{"formula": "amorphous InGaZnO4 of low density (5.53 g/cm³)", "case": "Ga atom (bonded to 4 O; 4.00 Å from the defect) at interstitial H (charge -1; as H on metal; nearest metals Zn at 1.6 Å, In at 2.0 Å, Zn at 3.2 Å, Zn at 3.3 Å and In at 3.7 Å)", "xc": "HSE06 on r2SCAN geometries", "remark": "such values missed their lab check; a learned potential made the glass; usually not the lowest form at this charge", "C_Q(⁷¹Ga) [MHz]": -17.3}